First-principles data

Gd2Ag2TeSe3 in Cm, no. 8; r²SCAN+rVV10; magnitude of the Gd spin magnetic moment with spin-orbit coupling 6.96 Bohr magnetons
Cm2PoO2 in I4/mmm, no. 139; r²SCAN; Cm-site μ_spin magnitude (incl. SO coupling) 6.18 Bohr magnetons
Mg30CoSnO32 in P4/mmm, no. 123; r²SCAN+U; magnitude of the Co spin magnetic moment with spin-orbit coupling 2.50 Bohr magnetons
PuTcB2 in Pnma, no. 62; r²SCAN; magnitude of the Pu spin magnetic moment with spin-orbit coupling 3.94 Bohr magnetons